Simulation summary

Within r²SCAN, the (110) surface of Cu2Te2O5Cl2 in P-4 (ending in O over Cl) is found to have an on-site magnetic moment μ of the outermost Cu atoms of 0.64 μB.